1. Ni5Ge2 (nickel germanide) (No. 185), interstitial silver (Ag(i)): r2SCAN ΔM_tot of the cell on adding one Ag atom 0.00 μ_B